{"formula": "wurtzite AlN", "sg": "P63mc", "case": "Sr on Al's site, charge +1, spin 1, about Cs symmetry, nucleus: Al with 4 N at 1.87 to 1.90 Å, 4.5 Å from the atom with the most spin, mean of 2 alike", "xc": "r2SCAN on HSE06 geometries", "e²qQ/h of ²⁷Al [MHz]": -2.11, "spin density integrated over the atom's Voronoi cell [electrons]": 0.006}